With PBEsol, we obtain for the As₃P(10-11) surface (R-3m, No. 166) (film 21.7 angstroms in thickness) a theoretical band gap Eg of 0.00 eV. Calculations on the MgZnO₂(100) surface (Pmn2₁, No. 31) (film 9.8 angstroms in thickness) with PBEsol yield a theoretical band gap Eg of 2.08 eV. In the lab, Mg0.5Zn0.5O (alloy) shows a band gap of 4.5 eV (film, metastable solid solution). Calculations on a freestanding sheet of MgBr₂ with rSCAN yield a theoretical band gap Eg of 4.30 eV. With HSE06, we obtain for the In₂SbBi(11-20) surface (R3m, No. 160) (film 7.2 angstroms in thickness) a theoretical band gap Eg of 0.66 eV. Calculations on HfZrO₄ (Cmmm, No. 65) with HSE06@PBE yield a theoretical band gap Eg of 5.67 eV. With r2SCAN, we obtain for Tl₃InS₄ (I422, No. 97) a theoretical band gap Eg of 0.43 eV. Calculations on SnGe₃Si₄C₈ (R3m, No. 160) with HSE06@PBE yield a theoretical band gap Eg of 2.08 eV. Calculations on BaCl2 (Pnma) with PBEsol yield a theoretical band gap Eg of 4.76 eV.